Zn2Au2Pd5 (C2/m, #12), (010) facet, 7.9 Å thick
functional: hybrid DFT (HSE06)
work function: 4.9 eV

AuPd4Nb5 (P4/mmm, #123)
functional: BEEF-vdW
density of states within about 0.2 eV of the Fermi level: 0.825 states/eV per atom

Pb3Se2Te (C2/m)
functional: HSE12s
calculated band gap: 0.7 eV

Sn2In3Ca3 (Cmcm, #63)
functional: r²SCAN+D3(BJ)
remark: doubtful: it includes the strain energy of another functional's geometry
energy of formation: -0.6 eV per atom

ordered Mg0.5Cd0.5S0.75Se0.25 (Cmmm, #65)
functional: PBEsol0
calculated widest gap near the Fermi level: 1.485 eV
calculated gap between filled and empty levels: 1.485 eV

Cu4Pt2Co (Immm, #71)
functional: DFT (PBEsol)
density of states within about 0.2 eV of the Fermi level: 0.866 states/eV per atom
spin polarisation near the Fermi level: -61.01 %
largest spin moment on one atom: 1.761 μB

Fe5Pt4Pd (P2/m), (110) surface, 6.9 Å film
functional: EAM (force field)
surface energy: 2.6 J/m²

Ga4Au2YCa (Amm2, #38), titanium substituting for calcium (Ti_Ca), substitution level 1/4
functional: DFT (PBEsol)
density of states within about 0.4 eV of the Fermi level: 0.356 states/eV per atom